Calculated properties

Calculations on a nanosheet of tetragonal antiperovskite Li2HOCl (3-layer stack) with r2SCAN+D3(BJ) yield a distance between the outermost atomic planes of 12.05 angstrom and a mean interlayer d-spacing of 4.527 angstrom. With r²SCAN, we obtain for a neutral Te vacancy in a sheet of ZrSeTe (36 atoms per supercell) a distance between the outermost atomic planes of 3.678 angstrom, a mean radial displacement of the defect's first coordination shell (positive outward) of 0.412 angstrom and a largest displacement magnitude among host-lattice atoms of 0.438 angstrom. With r²SCAN, we obtain for Ga substituting for Cu in a sheet of Cu2CrSe4 (1 in 8) a distance between the outermost atomic planes of 2.812 angstrom, an average distance from the dopant site to its 4 nearest neighbors of 2.400 angstrom and a change in the in-plane area per atom of 2.932 %. With HSE06, we obtain for a neutral S-on-W antisite in a sheet of WMoS3Se (36-atom cell) a distance between the outermost atomic planes of 3.415 angstrom, a mean radial displacement of the defect's first coordination shell (positive outward) of 0.041 angstrom and a largest displacement magnitude among host-lattice atoms of 0.193 angstrom.